r²SCAN with HSE06 band edges gives an iron substitutional on scandium (FeSc) in thortveitite-type scandium digermanate (optimal growth conditions for forming the defect) (remark: further charges may be stable; The perfect crystal gains by a distortion that a defect or a carrier set off in another calculation, so it is probably unstable at 0 K, and these numbers are for the undistorted form) a formation energy with the Fermi level at midgap of 0.57 eV.
r²SCAN with HSE06 band edges predicts that a lanthanum substitutional on calcium (LaCa) in GaBiCa2O6 [P21/c] (at the chemical potentials of the host's decomposition phases) (remark: further charges may be stable) has a formation energy with the Fermi level at midgap of -0.38 eV.